formula, space group, theory, remark, result
sodalite-type Li4Al3Si3O12Cl, -, r²SCAN, signs depend on the cell's orientation, piezoelectric strain coefficient (d14) 4.5 pC/N
tetragonal Zn2GeSiN4, "I-42m, tetragonal", r²SCAN, signs depend on the cell's orientation, piezoelectric strain coefficient (d14) -2.3 pC/N; piezoelectric strain coefficient (d36) -1.7 pC/N
cubic ordered ZnTe0.125Se0.875, "F-43m, cubic", r²SCAN, signs depend on the cell's orientation, piezoelectric strain coefficient (d14) 0.6 pC/N
TlAgTeO3, Iba2, r2SCAN+rVV10 and r2SCAN, signs depend on the cell's orientation, piezoelectric strain coefficient (d15) 1.7 pC/N; piezoelectric strain coefficient (d24) -5.2 pC/N; piezoelectric strain coefficient (d31) 4.6 pC/N; piezoelectric strain coefficient (d32) 8.0 pC/N; piezoelectric strain coefficient (d33) -29.1 pC/N